First-principles data

## rhombohedral Zn2InGa3O8 (R-3m)
r2SCAN meta-GGA results
calculated smallest direct gap: 2.728 eV

## hexagonal Ru2Ag (P-6m2)
RPA@PBEsol results
remark: doubtful: it includes the strain energy of another functional's geometry
formation energy: 0.32 eV per atom